Au7Ag3Sn2Bi3 (P3m1, #156), P = 6 GPa by DFT-PBE -> volume change -6.710 %
TlAsGe2N4 (I-4, #82), P = 4 GPa by DFT-PBEsol -> volume change -3.865 %
MoReTe4 (P-6m2), at 3 GPa by rev-vdW-DF2 -> volume change -6.732 %
Mo4S5SeTe2 (P3m1, #156), P = 3 GPa by PBE+D3(BJ) -> volume change -4.632 %
ZnCdPbO3 (P4mm, #99), P = 6 GPa by r2SCAN+rVV10 -> volume change -11.30 %
Cs2Pb2Cl3Br3 (P-4m2, #115), P = 1 GPa by DFT-PBEsol -> volume change -3.897 %
WMo2C3 (P-6m2, #187), P = 6 GPa by DFT-PBEsol -> volume change -1.505 %
Al3BN4 (P3m1, #156), P = 4 GPa by DFT (LDA) -> volume change -1.661 %
Li4Cl3Br (R-3m, #166), P = 4 GPa by DFT-PBE -> volume change -10.04 %
Fe2HfTiO6 (R3, #146), P = 1.5 GPa by DFT (LDA) -> volume change -4.681 %
Hf3Pt (P63/mmc, #194), P = 2.5 GPa by DFT-PBEsol -> volume change -1.631 %
CdInAlO4 (R3m, #160), P = 10 GPa by DFT-PBE -> volume change -5.832 %
Hf2Zr3O10 (R-3m), at 6 GPa by DFT-PBEsol -> volume change -2.166 %
Mo2RhNiAl4 (R-3m, #166), P = 8 GPa by DFT-PBE -> volume change -4.320 %
Pb2ZrTiO6 (P4/mmm, #123), P = 9 GPa by DFT-r2SCAN -> volume change -4.487 %
stannite-type Cu2CoSiS4, P = 2.5 GPa by DFT-PBEsol -> volume change -2.473 %
TaVN2 (P4/mmm, #123), P = 2.5 GPa by DFT-PBEsol -> volume change -0.709 %
ScInAl2N4 (P3m1, #156), P = 3 GPa by DFT-PBEsol -> volume change -1.745 %
GeWO5 (I4mm, #107), P = 8 GPa by DFT-PBE -> volume change -5.704 %
TaNbRu2 (P4mm, #99), P = 2 GPa by DFT-PBEsol -> volume change -0.790 %
ZrNb2N3 (P-3m1), at 2 GPa by DFT-PBEsol -> volume change -0.637 %
h-MgO (P63/mmc), at 16 GPa by DFT-PBEsol -> volume change -9.537 %
Ag2PdPbO4 (I-4m2, #119), P = 3 GPa by DFT-PBEsol -> volume change -3.027 %
Si7C6Ge (R3m, #160), P = 2 GPa by r2SCAN+rVV10 -> volume change -2.635 %